crystal, system, method, remark, result
Al(CH₃)₃(ads) → Al(CH₃)₂(ads) + CH₃(ads) on Al-terminated CuAl₂(001) (θ phase) precovered with 2.2×10¹⁴ dmap per cm², "1.83 nm² cell, dmap: 1-dimethylamino-2-propoxide", r2SCAN+rVV10//rev-vdW-DF2, this method puts whole depositions too far uphill; the surface itself rearranges, ΔE_rxn (species adsorbed separately) 0.36 eV
"NH₂/NH-terminated β-Si₃N₄(10-10) (4.5 NH₂/nm², 4.5 NH/nm²)", "etch step (*N)2SiF2 + HCl(g) → (*N)SiClF2 + *NH (HCl breaking the Si-N back bond; once the site has reacted with 1 HF), cell area 1.32 nm²", HSE06-D3(BJ)//r2SCAN+rVV10, not checked against measurements; other bonds change too, E(product) − E(separated reactants) at the best site found -0.72 eV
reaction Ni(cyclo[C(CHCH3)CHCHCHCH])(EtCp)* → Ni(EtCp)* + cyclo[C(CHCH3)CHCHCHCH]* on Ni/Si-terminated NiSi(010) (axes b < a < c), -, rev-vdW-DF2, "this method puts whole depositions too far uphill; an adsorbate's ring lies on the surface, and has nearly left its metal", ΔE_rxn (species adsorbed separately) -1.64 eV
the reaction Ta(NH2)Cp2* → TaCp2(NH)* + H* on N-terminated ε-TaN(10-11), -, RPBE//rev-vdW-DF2, this method puts whole depositions too far uphill, ΔE_rxn (species adsorbed separately) -1.00 eV
amorphous Hf2Si2O5N2, "reaction Hf-O + NH3 → Hf-NH2 + H-O of one molecule with one Hf-O bond, at one 1.89 Å bond picked as typical, with the attacked Hf bonded to 3 O and 2 N, and the leaving O to 1 Si and 1 Hf at an angle of 157° to the bond", r2SCAN on r2SCAN+rVV10 geometries, the same calculation in r2SCAN+rVV10 missed its lab check on reaction energies; a learned potential made the glass; the search is unsure in glasses with a metal; the attacked bond doesn't fully break, energy of the product minus that of the free molecule plus the empty glass 1.41 eV
reaction CuO(iPr-amd)* → CuO* + iPr-amd* on Cu(111), "iPr-amd: N,N'-diisopropylacetamidinate", rev-vdW-DF2, this method puts whole depositions too far uphill, ΔE_rxn (species adsorbed separately) 0.77 eV
reaction ZrCp2Cl2* + Si* → ZrCp2Cl* + SiCl* on Si-terminated ZrSi2(021) (axes c < a < b), -, optB88-vdW//rev-vdW-DF2, this method puts whole depositions too far uphill, ΔE_rxn (species adsorbed separately) 0.16 eV
"otherwise chlorine-covered, 2×1-reconstructed (001) surface of silicon", "reaction F* + H* → HF(g) (recombinative desorption) at the two atoms of one dimer (Si-F and Ge-H), cell area 2.36 nm²", HSE06-D3(BJ)//r2SCAN+rVV10 with a ωB97M-V cluster correction, not checked against measurements, reaction energy to the separated products 2.84 eV; ΔE to the adsorbed products (before desorption) 2.42 eV; ΔE for desorption of the volatile product 0.43 eV
AlF₂I(a) → AlF₂(a) + I(a) on the Al-terminated (10-11) face of Ni₂Al₃, -, r2SCAN+rVV10//rev-vdW-DF2, this method puts whole depositions too far uphill, ΔE_rxn (species adsorbed separately) 0.08 eV
reaction Ru(cymene)(chd)* → Ru(cyclo[C(C(CH3)2)CHCHC(CH3)CHCH])(chd)* + H* on Ru(10-11), "chd: 1,3-cyclohexadiene, cymene: p-cymene", r2SCAN+rVV10//rev-vdW-DF2, "this method puts whole depositions too far uphill; an adsorbate's ring lies on the surface, and has nearly left its metal", ΔE_rxn (species adsorbed separately) -3.94 eV
the reaction AlH(CH3)2* → AlH(CH3)* + CH3* on Al-terminated Al3Ti(110) precovered with 17.1 Al per nm², 1.4 nm² cell, r2SCAN+rVV10//rev-vdW-DF2, this method puts whole depositions too far uphill, ΔE_rxn (species adsorbed separately) 0.15 eV
CH₃O(a) → CH₃(a) + O(a) on the Al-terminated (100) face of NiAl, -, optB88-vdW//rev-vdW-DF2, not checked against measurements, ΔE_rxn (species adsorbed separately) -1.35 eV
elementary step SiI₂N(CH₃)₂* + * → N(CH₃)₂* + SiI₂* on Si-terminated Mo₅Si₃(110), -, RPBE//rev-vdW-DF2, not checked against measurements, ΔE_rxn (species adsorbed separately) -0.77 eV
the reaction Hf(N(CH3)2)2(NH3)(Cp)* → Hf(N(CH3)2)2(Cp)* + NH3* on Hf/N-terminated HfN(100), -, r2SCAN+rVV10//rev-vdW-DF2, this method puts whole depositions too far uphill, ΔE_rxn (species adsorbed separately) -0.76 eV
dissociation of adsorbed OOH into adsorbed OH and O on Pt(111), -, optB88-vdW//rev-vdW-DF2, not checked against measurements, ΔE_rxn (species adsorbed separately) -1.80 eV
"conversion of cyclo[C(CH₃)(SiH)CHCHCHCH]* to cyclo[C(CH₃)(Si)CHCHCHCH]* plus H* on the (210)-oriented, Si-terminated HfSi slab (axes b < c < a)", -, RPBE//rev-vdW-DF2, not checked against measurements, ΔE_rxn (species adsorbed separately) 0.34 eV
dissociation of adsorbed HCN into adsorbed CH and adsorbed N on the Si-terminated (10-12) surface of NbSi₂ precovered with 2.0 N per nm², supercell area of 1.53 nm², r2SCAN+rVV10//rev-vdW-DF2, not checked against measurements; the surface itself rearranges; the search may have missed a lower arrangement of the layer, ΔE_rxn (species adsorbed separately) -0.93 eV
the reaction SiF2* → SiF* + F* on Si/Ti-terminated C54-TiSi2(131) (axes a < b < c), -, r2SCAN+rVV10//rev-vdW-DF2, not checked against measurements, ΔE_rxn (species adsorbed separately) -0.29 eV
AlN in the amorphous state, "reaction Al-N + CH3OH → Al-OCH3 + H-N of one molecule with one Al-N bond, single representative site, r(Al–N) = 1.89 Å, 4 N on the attacked Al, 4 Al on the leaving N, angles to the bond 100°/121°/122°", PBE0-D3(BJ) on r2SCAN+rVV10 geometries, the same calculation in r2SCAN+rVV10 missed its lab check on reaction energies; a learned potential made the glass; other bonds change too; the search is unsure in glasses with a metal; the molecule falls apart with no barrier; the attacked bond doesn't fully break, energy of the product minus that of the free molecule plus the empty glass 4.72 eV
ring opening of adsorbed cyclo[CCCCHCH] to adsorbed CCHCHCC on the mixed Si/Ti-terminated Ti₅Si₃(0001) surface, -, rev-vdW-DF2, not checked against measurements; the program warned about an electronic state, ΔE_rxn (species adsorbed separately) 0.89 eV
"adsorbed CH₃F → adsorbed CH₃ + adsorbed F on η2-CuAl(001) with Al/Cu termination, lattice axes labelled so that b < c < a", -, rev-vdW-DF2, not checked against measurements, ΔE_rxn (species adsorbed separately) -2.66 eV
"Si(100)-(2×1), with one Br on each dimer atom", "etch step (*Si)2(*SiBr)SiBr + F(g) → (*Si)2SiBrF + *SiBr• (F• breaking the Si-Si dimer bond), 1.18 nm² cell", r2SCAN+rVV10, not checked against measurements; other bonds change too, reaction energy relative to the separated reactants -3.22 eV
surface reaction IrF₆* + B* ⟶ IrF₅* + BF* on the Ir(100) slab, -, optB88-vdW//rev-vdW-DF2, this method puts whole depositions too far uphill, ΔE_rxn (species adsorbed separately) -2.57 eV
BPSG oxide with atomic ratios B/Si = 3/14 and P/Si = 2/14 (simulation cell Si₂₈B₆P₄O₇₅), "reaction P=O + HCl → P(Cl)-OH of one molecule with one P=O bond, one 1.45 Å P=O double bond selected for low transition-state and low product energies, attacked P with 4 O neighbours, its double-bonded O with 1 P neighbours", r2SCAN on r2SCAN+rVV10 geometries, the same calculation in r2SCAN+rVV10 missed its lab check on reaction energies; the glass is a bond-switching model, energy of the product minus that of the free molecule plus the empty glass 0.54 eV
the reaction CH3CH2CHC* → CH3CHCHC* + H* on Co/Si-terminated CoSi2(110), -, r2SCAN+rVV10//rev-vdW-DF2, not checked against measurements, ΔE_rxn (species adsorbed separately) -0.16 eV
the reaction AlH(CH3)2* → AlH(CH3)* + CH3* on Al-terminated γ-TiAl(110) precovered with 17.5 Al per nm², 1.37 nm² cell, RPBE//rev-vdW-DF2, this method puts whole depositions too far uphill; an adsorbed state may be short-lived, ΔE_rxn (species adsorbed separately) 0.05 eV
La₂Si₂O₇ in the amorphous state, "reaction La-O + H2S → La-SH + H-O of one molecule with one La-O bond, search over bonds of this kind, lowest result", PBE0-D3(BJ) on r2SCAN+rVV10 geometries, the same calculation in r2SCAN+rVV10 missed its lab check on reaction energies; a learned potential made the glass; the search is unsure in glasses with a metal; the attacked bond doesn't fully break, energy of the product minus that of the free molecule plus the empty glass -1.30 eV
hydroxylated bixbyite In₂O₃(111) surface with a bridging OH density of 3.4 nm⁻², "reaction O-H* + O-InCl2* → (O)2InCl* + HCl (later ligand exchange; following O-H* + InCl3 → O-InCl2* + HCl; the grafted In is bonded to one O and one OH of the surface), 1.78 nm² supercell", ωB97M-V//r2SCAN+rVV10, not checked against measurements, "reaction energy to the separated products 2.78 eV; reaction energy to infinitely separated products (best site among those sampled) 2.34 eV; ΔE(ads. products), pre-desorption reaction energy 2.33 eV; energy cost of desorbing the gaseous product from the surface 0.44 eV"
"*NH₃ + *O → *NH₂ + *OH on ScSi(010) (Sc/Si-terminated, cell axes c < a < b)", -, r2SCAN+rVV10//rev-vdW-DF2, not checked against measurements, ΔE_rxn (species adsorbed separately) -0.70 eV
InGaZnO₄ in the amorphous state, "reaction Ga-O + NH3 → Ga-NH2 + H-O of one molecule with one Ga-O bond, one reaction site chosen for a low transition state: 1.91 Å bond, attacked Ga 5-fold coordinated by O, leaving O linked to 2 Ga and 1 In, making angles of 104° and 105° with the bond", rev-vdW-DF2 on r2SCAN+rVV10 geometries, the same calculation in r2SCAN+rVV10 missed its lab check on reaction energies; a learned potential made the glass; other bonds change too; the search is unsure in glasses with a metal, energy of the product minus that of the free molecule plus the empty glass 0.34 eV
surface-fluorinated monoclinic ZrO₂(-111) (F coverage: 18.0 atoms/nm²), "ligand transfer F* + AlCl(CH3)2 → Cl* + AlF(CH3)2, which hands Cl to a top Zr atom (originally bonded to 5 F and 3 O; already with 2 Cl in place of as many F), 1.33 nm² supercell", rev-vdW-DF2//r2SCAN+rVV10, "not checked against measurements; the ligand ends on another atom; the starting surface has a lower form; the surface is metastable, as it has a lower form", reaction energy from the most stable bound state found to the separated products 1.56 eV
LiF(100), "ligand transfer F* + HI → I* + HF, which hands I to a top Li atom (originally bonded to 5 F), 1.18 nm² supercell", r2SCAN+rVV10, not checked against measurements; the ligand ends on another atom, "overall reaction energy, separated reactants to separated products 0.48 eV"